First-principles data

HSE06 predicts that a substitutional gold atom in C (space group Fd-3m) (charge -1, 2 unpaired electrons) (remark: rough, as its spin state depends on the k-points) has a nearest-neighbor Au–C distance of 1.88 Å, an Au–C stretching force constant for the nearest C atom of 29.8 eV/Å², a distance from Au to each of its 2nd to 4th closest C neighbours of 1.90 Å and an Au–C stretching force constant for the 2nd to 4th nearest C atoms of 25.4 eV/Å².